DFT results

r²SCAN+rVV10 predicts that Nb2OF8 [P2/c, no. 13] has a single-crystal elastic constant C44 of 4.6 GPa, a single-crystal elastic constant C55 of 9.5 GPa, a single-crystal elastic constant C66 of 10.4 GPa, a single-crystal elastic constant C15 of -8.0 GPa, a single-crystal elastic constant C25 of -1.7 GPa and a single-crystal elastic constant C35 of -3.3 GPa.
DFT (r2SCAN) predicts that MgHfPd3 [Cm] has an imaginary part of the interband dielectric function at 0.5 eV of 44, an imaginary part of the interband dielectric function at 0.75 eV of 34, an imaginary part of the interband dielectric function at 1 eV of 24, an imaginary part of the interband dielectric function at 1.25 eV of 18, an imaginary part of the interband dielectric function at 1.5 eV of 15 and an imaginary part of the interband dielectric function at 2 eV of 17.
DFT (r2SCAN) gives MoNi2Ir [I-4m2] a plasma energy ħω_p of 4.83 eV, an rms band velocity at the Fermi level of 3.80 ×10⁵ m/s, a figure of merit ρ0λ of 8.60 ×10⁻¹⁶ Ω m², a minimum plasma energy ħω_p of 4.57 eV, a largest principal value of ωp of 4.95 eV and a best-axis ρλ of 8.47 ×10⁻¹⁶ Ω m².
DFT (r2SCAN) gives Sn4Al3AgBa2 [P-4m2, no. 115] an electric field gradient Vzz at Ba of -2.56 ×10²¹ V/m², a ηQ(Ba) of 0.59, a magnitude of e²qQ/h at the Ba site of 14.6 MHz, a max. NQR freq. (Ba) of 7.74 MHz, an electric field gradient Vzz at Ag of -2.61 ×10²¹ V/m² and a ηQ(Ag) of 0.00.
r²SCAN shifted to the HSE06 gap gives CaS2O7 [P-1] a direct absorption onset at α = 1 μm⁻¹ of 8.49 eV, a calculated offset of the absorption onset above the band gap of 0.82 eV, a direct absorption onset at α = 10 μm⁻¹ of 9.14 eV, a direct contribution to the absorption coefficient at 589 nm of 0.00 per μm and a maximum theoretical PV efficiency for a 0.5-micrometer-thick absorber (direct absorption only) of 0.0 %.
DFT (r2SCAN) gives WO8P2 [Pnma, no. 62] an average Bader charge of W of 3.20 e, an average Bader charge of P of 3.89 e and an average Bader charge of O of -1.37 e.
r²SCAN+rVV10 gives ZnErRbS3 [Cmcm, no. 63] a magnitude of e²qQ/h at the Zn site of 13.4 MHz and a max. NQR freq. (Zn) of 4.01 MHz.
DFT (r2SCAN) predicts that PdRh3La2As4 [P-4m2, no. 115] has a net magnetic moment μ of 0.02 μB/atom.